{"compound": "the reaction chd* → cyclo[CH2CHCHCHCHCH]* + H* on Ru(0001) precovered with 1.9 (EtCp) per nm²", "system": "1.59 nm² cell, chd: 1,3-cyclohexadiene", "method": "rev-vdW-DF2", "d_TS(C-H), breaking bond [Å]": 1.34, "magnitude of the TS imaginary frequency with the slab atoms held fixed [cm^-1]": 266, "net Bader charge on the adsorbate in the activated complex [e]": -0.47, "zero-point energy correction to the forward activation energy [eV]": -0.11}